We ran BEEF-vdW on CuInTe2 (I-42d) (-1.5% biaxial strain in the (110) plane) and found that its softest optical mode frequency at q = 0 (negative if unstable) is 43.63 cm-1.
When VAl2F4 (I4/mmm) (on the lattice of VTl2F4) is calculated with DFT-PBEsol, the softest optical mode frequency at q = 0 (negative if unstable) is 19.66 cm-1.
When HfAg2Au (I4/mmm) (with the lattice vectors of TiAg2Au) is calculated with MACE-MPA-0 (machine-learned potential), the softest optical mode frequency at q = 0 (negative if unstable) is 107.9 cm-1.
We ran DFT-PBEsol on niobium arsenide (NbAs) (I4_1md) (under biaxial strain of +2.4% in the (100) plane, other dimensions fixed) and found that its softest optical mode frequency at q = 0 (negative if unstable) is 140.5 cm-1.
We ran MACE-MPA-0 (machine-learned potential) on In5P4Sb (Cm) and found that its softest optical mode frequency at q = 0 (negative if unstable) is 49.02 cm-1.
When skippenite (Bi2Se2Te) (+3.6% shear, axes [1-100] and [11-20]) is calculated with DFT (LDA), the softest optical mode frequency at q = 0 (negative if unstable) is 46.56 cm-1.
We ran DFT-PBEsol on ScTaN2O (Pmc2_1) and found that its softest optical mode frequency at q = 0 (negative if unstable) is 80.24 cm-1, its direction-averaged optical dielectric constant is 8.933 and its static refractive index n(0) averaged over directions is 2.989.
When Ba2NiSbO6 (Fm-3m) is calculated with DFT-PBEsol, the softest optical mode frequency at q = 0 (negative if unstable) is 130.1 cm-1.
When Nb2Ta3 (C2/m) is calculated with HISS, the softest optical mode frequency at q = 0 (negative if unstable) is 69.84 cm-1.
We ran DFT-PBEsol on Be2CuScTe4 (I-42m) and found that its softest optical mode frequency at q = 0 (negative if unstable) is 60.23 cm-1, its direction-averaged optical dielectric constant is 9.525 and its static refractive index n(0) averaged over directions is 3.086.
We ran DFT (r2SCAN) on Ca3MgPBiI2 (Pm) and found that its softest optical mode frequency at q = 0 (negative if unstable) is 46.57 cm-1.
When Pb3Sn2SeTe4 (I4mm) (uniaxially strained by +2.4% along [100]) is calculated with PET-OMAD-S (machine-learned potential), the softest optical mode frequency at q = 0 (negative if unstable) is -35.96 cm-1.
When NaCdP (P6_3/mmc) is calculated with DFT (LDA), the softest optical mode frequency at q = 0 (negative if unstable) is -68.08 cm-1.
When Fe2Zn2Ge (P-3m1) is calculated with DFT-PBEsol, the softest optical mode frequency at q = 0 (negative if unstable) is 51.90 cm-1.
We ran LDA+SOC on Ti2Cd (I4/mmm) (with the lattice vectors of Ti2Zn) and found that its softest optical mode frequency at q = 0 (negative if unstable) is 187.7 cm-1.
We ran PET-OMat-S (machine-learned potential) on Ti2Ir (I4/mmm) and found that its softest optical mode frequency at q = 0 (negative if unstable) is 169.2 cm-1.